DFT results

1. ordered Mg₀.₇₅Cd₀.₂₅F₂ (Cmmm, no. 65), ε_biax = +1.5% in the (100) plane: DFT-PBEsol lowest q = 0 optical phonon frequency ν_opt (minus sign if imaginary) 75.13 1/cm, average ε∞ 2.159, orientationally averaged refractive index in the long-wavelength limit 1.469
2. Sc₄AuCu₂Ga (R3̄m, no. 166): hybrid DFT (HSE06) lowest q = 0 optical phonon frequency ν_opt (minus sign if imaginary) 54.47 1/cm